Relaxed structures from a DFT study of the aqueous cleavage of the Hf-O bond of Hf(OH)3-OAl(OH)2(H2O) (a cluster model of doped or mixed HfO2) by H2O2 (keeping its O-O bond); 3 further explicit waters

They can include metastable forms and fragments. Learned potentials proposed many of the starting structures.

An intermediate (1 Al, 15 H, 1 Hf and 12 O atoms, singlet), relaxed in B3LYP-D4 in a continuum of water:
29
pbc="F F F"
O 1.691 -1.055 -2.44
Al 1.438 0.211 -1.25
O 2.877 1.064 -0.712
O 0.153 1.281 -1.819
O 0.769 -0.462 0.281
Hf -1.163 -0.476 1.351
O -2.818 -0.074 2.318
O -0.298 1.466 2.031
O -0.255 -2.916 -1.952
O -2.866 0.425 -1.215
O -1.887 1.048 -0.355
O -1.934 -1.734 -0.049
O 2.007 2.514 1.383
O -0.286 -1.731 2.647
H 2.558 -1.483 -2.475
H 2.642 2.431 2.111
H -0.035 1.326 -2.766
H 1.438 -0.902 0.829
H -3.552 0.326 2.793
H 0.598 1.861 1.774
H 0.46 -2.267 -2.184
H -2.703 -0.537 -0.981
H -1.085 1.206 -0.992
H -1.343 -2.178 -0.701
H -0.721 -3.086 -2.784
H 3.413 1.535 -1.365
H 2.409 2.014 0.619
H -0.849 2.172 2.4
H -0.657 -1.979 3.505

An intermediate (1 Al, 15 H, 1 Hf and 12 O atoms, singlet), relaxed in B3LYP-D4 in a continuum of water:
29
pbc="F F F"
O 2.992 -0.232 -2.103
Al 1.303 -0.07 -1.733
O 1.005 3.306 0.022
O 0.201 -1.227 -2.497
O 1.122 -0.277 0.05
Hf -0.665 -0.404 1.361
O -0.288 -2.439 1.483
O 0.068 -0.351 3.264
O -1.481 1.061 -0.281
O -1.723 -2.988 -0.503
O -1.601 -1.559 -0.643
O -2.599 -0.378 1.926
O -0.108 1.761 1.868
O 0.553 1.524 -1.944
H 3.269 -0.287 -3.027
H 1.956 3.413 0.172
H 0.559 -2.089 -2.753
H 0.365 1.847 -2.836
H 0.323 2.362 1.188
H 0.127 -1.178 3.762
H -2.253 0.723 -0.761
H -1.16 -3.094 0.332
H -0.938 -1.461 -1.412
H -3.344 -0.317 1.313
H -0.824 1.342 -0.978
H 0.928 2.713 -0.771
H 0.444 1.789 2.665
H 1.912 -0.588 0.517
H -0.143 -2.899 2.32

The products' complex (1 Al, 15 H, 1 Hf and 12 O atoms, singlet), relaxed in B3LYP-D4 in a continuum of water:
29
pbc="F F F"
O -1.635 0.929 -1.944
Al -2.199 1.32 -0.303
O -2.061 -0.097 0.773
O -0.95 2.4 0.338
O -3.85 1.889 -0.235
Hf 1.892 -0.757 -0.487
O 1.787 -1.641 1.585
O 1.207 1.052 0.687
O 2.134 -2.523 -1.45
O 3.828 -0.422 0.064
O 3.515 0.21 -1.257
O 0.856 0.331 -2.121
O -0.317 -0.646 2.833
O -0.232 -1.603 -0.334
H -2.193 0.372 -2.504
H -2.871 -0.599 0.937
H -0.777 3.224 -0.138
H 0.985 -1.324 2.108
H 2.562 -1.487 2.149
H 1.294 0.993 1.651
H -4.15 2.513 -0.909
H 1.306 1.094 -2.513
H -0.97 -1.062 0.088
H -0.145 0.555 -2.07
H -0.985 -0.403 2.142
H 0.368 1.609 0.516
H -0.782 -1.237 3.445
H -0.589 -1.956 -1.163
H 2.97 -2.736 -1.886
